Compound & Space group & System & Method & Remark & Result \\
\hline
ordered LaHf0.5Zr0.5Pt & Ibam & - & DFT (PBEsol) & - & DOS within ~0.4 eV of E_F 0.869 states/eV per atom; Hill-averaged shear modulus G_H 22.83 GPa; Young's modulus (Voigt–Reuss–Hill average) 63.46 GPa; Poisson's ratio (Hill) 0.390; longitudinal sound speed in the polycrystalline material 3.483 km/s; S-wave velocity of the polycrystalline material 1.480 km/s \\
ScRh3B4 & P63/m & - & vdW-DF2 & - & DOS within ~0.4 eV of E_F 0.193 states/eV per atom \\
TaNb4Cu4Si4 & I4/m & neutral V_Nb, 26-atom cell & HSE06 hybrid DFT & - & DOS within ~0.4 eV of E_F 0.302 states/eV per atom \\
YbCuPbSe3 & Cmcm & neutral V_Pb, 36-atom cell & r2SCAN meta-GGA & doubtful & DOS within ~0.4 eV of E_F 2.020 states/eV per atom \\
WSnS3Se & Imm2 & - & rev-vdW-DF2 & - & DOS within ~0.4 eV of E_F 0.394 states/eV per atom \\
AuInSb & F-43m & Bi substituting for Sb, 1 in 8 & r2SCAN meta-GGA & - & DOS within ~0.4 eV of E_F 0.501 states/eV per atom \\
ordered CaLaIr4As3.5P0.5 & I4mm & - & DFT (PBEsol) & - & DOS within ~0.4 eV of E_F 0.486 states/eV per atom \\
ordered Sn0.2Ge0.6Si0.2 & R3m & Ga_Sn (site 1 of 2), 1 in 6 & HSE06 hybrid DFT & - & DOS within ~0.4 eV of E_F 0.081 states/eV per atom \\
skutterudite LaPt4Ge12 & - & neutral Pt_i, 34-atom cell & r2SCAN meta-GGA & - & DOS within ~0.4 eV of E_F 0.340 states/eV per atom \\
Co3Si & P63/mmc & Re_Si, 1 in 6 & DFT (PBEsol) & - & DOS within ~0.4 eV of E_F 1.282 states/eV per atom \\
Sc2GeSe & P4/mmm & - & r2SCAN meta-GGA & - & DOS within ~0.4 eV of E_F 0.247 states/eV per atom; Hill-averaged shear modulus G_H 49.92 GPa; Young's modulus (Voigt–Reuss–Hill average) 125.3 GPa; elastic modulus C11 135.7 GPa; elastic modulus C12 86.55 GPa; elastic modulus C13 29.31 GPa \\
SrPt4ZnSb & P-1 & neutral V_Pt (4-fold site), 42-atom cell & HSE06 hybrid DFT & - & DOS within ~0.4 eV of E_F 0.216 states/eV per atom \\